crystal & symmetry & case & theory & remark & result \\
\hline
Fe3PtN & Pm-3m & - & r²SCAN & - & vibrational free energy at 50 K 45 meV per atom; vibrational free energy at 100 K 42 meV per atom; vibrational free energy at 200 K 25 meV per atom; vibrational free energy at 298 K -1 meV per atom; vibrational free energy at 600 K -120 meV per atom; vibrational free energy at 1000 K -336 meV per atom \\
Zn$_2$Zr$_4$O & C2/m, #12 & - & r²SCAN & - & root mean square displacement (RMSD) of Zr along the crystallographic a axis at 298 K 0.075 Å; b-axis RMS displacement of Zr at 298 K 0.073 Å; rms displacement of Zr along c at 298 K 0.072 Å; root mean square displacement (RMSD) of Zn along the crystallographic a axis at 298 K 0.087 Å; b-axis RMS displacement of Zn at 298 K 0.111 Å; rms displacement of Zn along c at 298 K 0.084 Å \\
ordered BaSe$_{0.8}$S$_{0.2}$ & Immm, #71 & - & r²SCAN+rVV10 & - & formation enthalpy -2.4 eV/atom \\
Ca$_2$Sr$_2$As$_2$O & I4/mmm, #139 & valence-band holes & HSE06 + SOC & - & peak thermoelectric power factor per relaxation time at 300 K 6.9 ×10¹⁰ W/(m K² s); peak thermoelectric power factor per relaxation time at 600 K 17 ×10¹⁰ W/(m K² s); peak thermoelectric power factor per relaxation time at 900 K 30 ×10¹⁰ W/(m K² s) \\
ZrAg$_4$Se$_4$ & I$\bar{4}$2m, #121 & - & r²SCAN + SOC & - & conductivity-to-relaxation-time ratio (undoped, a direction, 900 K) 0.0022 ×10¹⁸ per Ω m s; intrinsic electrical conductivity in the c direction divided by the relaxation time at 900 K 0.0015 ×10¹⁸ per Ω m s \\
Bi$_6$HfO$_{16}$P$_2$ & C2, #5 & - & r²SCAN & - & second-order elastic constant C$_{44}$ 33.8 GPa; second-order elastic constant C$_{55}$ 35.5 GPa; second-order elastic constant C$_{66}$ 7.8 GPa; second-order elastic constant C$_{15}$ -13.1 GPa; second-order elastic constant C$_{25}$ -7.8 GPa; second-order elastic constant C$_{35}$ -13.8 GPa \\
ZnC2O4N4H6 & Pc & - & r²SCAN+rVV10 & - & average Zn vibrational frequency ω$_{av}$ 173 cm-1; average C vibrational frequency ω$_{av}$ 1007 cm-1; average O vibrational frequency ω$_{av}$ 506 cm-1; average N vibrational frequency ω$_{av}$ 706 cm-1; average H vibrational frequency ω$_{av}$ 1791 cm-1 \\
Ag2HgSiSe3S & Cm & holes & r²SCAN + SOC & The undoped crystal's own electrons and holes change the coefficient by 10 μV/K or more up to 10¹⁸ per cm³ at 600 K and up to 10¹⁹ at 900 K, and the second set's often at heavier doping and lower temperature too. Those values, of which some even have their sign reversed, hang on the gap, and on giving electrons and holes the same relaxation time. r2SCAN usually makes a gap too narrow. HSE06 gives these bands a gap of 1.21 eV & peak thermoelectric power factor per relaxation time at 300 K 9.2 ×10¹⁰ W/(m K² s); peak thermoelectric power factor per relaxation time at 600 K 24 ×10¹⁰ W/(m K² s); peak thermoelectric power factor per relaxation time at 900 K 38 ×10¹⁰ W/(m K² s) \\
KCrS$_2$O$_8$ & P$\bar{3}$, #147 & - & r²SCAN+U & - & one-dimensional rms displacement of K atoms at 0 K 0.068 Å; one-dimensional rms displacement of Cr atoms at 0 K 0.039 Å; one-dimensional rms displacement of S atoms at 0 K 0.041 Å; one-dimensional rms displacement of O atoms at 0 K 0.062 Å \\
VCaLiO$_4$ & Cmcm, #63 & - & r²SCAN & - & constant-volume specific heat capacity at 298 K 0.803 J/(g K) \\
CsNaTe & P4/nmm & - & r²SCAN+rVV10 & - & rms displacement of Cs along c at 298 K 0.173 Å; root-mean-square displacement of cesium perpendicular to the c axis at 298 K 0.169 Å; rms displacement of Na along c at 298 K 0.166 Å; root-mean-square displacement of sodium perpendicular to the c axis at 298 K 0.156 Å; rms displacement of Te along c at 298 K 0.153 Å; root-mean-square displacement of tellurium perpendicular to the c axis at 298 K 0.137 Å \\
α-VAgO$_3$ & C2/c, #15 & - & r²SCAN & - & ε$_∞$ 4.96; ionic dielectric constant ε$_{ion}$ 4.24; refractive index n 2.23; birefringence δ 0.245; optical reflectivity at photon energies below E$_g$ 0.145; electronic dipole polarizability 9.80 Å³ per formula unit \\
Zn$_2$NI & Pnma, #62 & - & r²SCAN & - & vibrational free energy at 50 K 43 meV per atom; vibrational free energy at 100 K 37 meV per atom; vibrational free energy at 200 K 14 meV per atom; vibrational free energy at 298 K -18 meV per atom; vibrational free energy at 600 K -157 meV per atom; vibrational free energy at 1000 K -398 meV per atom \\
Gd5Ru2O12 & C2/m & at 600 K & r²SCAN & - & median mean free path Λ of thermal energy carriers 31 nm; median heat-carrier speed 2.8 km/s; median τ of heat-carrying phonons 8.9 ps \\
triclinic perovskite NiBiO$_3$ & - & - & r²SCAN+U & - & root mean square displacement (RMSD) of Bi along the crystallographic a axis at 298 K 0.067 Å; b-axis RMS displacement of Bi at 298 K 0.068 Å; rms displacement of Bi along c at 298 K 0.073 Å; root mean square displacement (RMSD) of Ni along the crystallographic a axis at 298 K 0.068 Å; b-axis RMS displacement of Ni at 298 K 0.074 Å; rms displacement of Ni along c at 298 K 0.070 Å \\
TaTe$_3$ & Cmcm, #63 & - & r²SCAN & - & T$_c$ (μ* = 0.10) 1.4 K; T$_c$ (μ* = 0.16) 0.42 K \\
kotulskite (PdTe) & P63/mmc & - & r²SCAN & - & average Pd vibrational frequency ω$_{av}$ 100 cm-1; average Te vibrational frequency ω$_{av}$ 100 cm-1 \\
ordered MgTe$_{0.8}$S$_{0.2}$ & I$\bar{4}$m2, #119 & valence-band holes & HSE06 + SOC & - & peak thermoelectric power factor per relaxation time at 300 K 6.2 ×10¹⁰ W/(m K² s); peak thermoelectric power factor per relaxation time at 600 K 19 ×10¹⁰ W/(m K² s); peak thermoelectric power factor per relaxation time at 900 K 35 ×10¹⁰ W/(m K² s) \\
IrRuSrO$_6$ & P312, #149 & 300 K & r²SCAN & - & median speed of the phonons responsible for heat conduction along the hardest heat-flow direction 1.6 km/s; median relaxation time τ of the heat carriers in the most thermally resistive direction 16 ps \\
Na$_2$ZnPO$_5$H & P2$_1$/c, #14 & 300 K & r²SCAN & - & frequency at which the normalised accumulated lattice thermal conductivity reaches 50% 43 cm-1; frequency at which the normalised accumulated lattice thermal conductivity reaches 90% 149 cm-1 \\
RhSrGe$_3$ & I4mm, #107 & - & r²SCAN & - & rms Fermi velocity √⟨v_F²⟩ 0.63 ×10⁶ m/s; electron–phonon coupling-weighted log-average phonon energy ħω_log 14 meV; ħω̄_2 16 meV; EPC constant λ × second moment of the phonon energy ⟨ω²⟩ 120 meV²; median phonon energy weighted by α²F(ω)/ω 14 meV; ħω_max 30 meV \\
IrScCaO$_6$ & P$\bar{3}$1c, #163 & - & r²SCAN & may be too low, without LO-TO splitting & phonon cutoff frequency 735 cm-1 \\
NbBa$_2$F$_8$ & Cm, #8 & - & r²SCAN and HSE06 & signs depend on the cell's orientation & piezo constant e31 0.12 C/m²; piezo constant e32 0.10 C/m²; piezo constant e33 -0.22 C/m²; piezo constant e35 0.04 C/m² \\
CsP7 & Pbcm & at 300 K & r²SCAN+rVV10 & - & median mean free path Λ of thermal energy carriers 6.0 nm; median heat-carrier speed 1.4 km/s; median τ of heat-carrying phonons 4.5 ps \\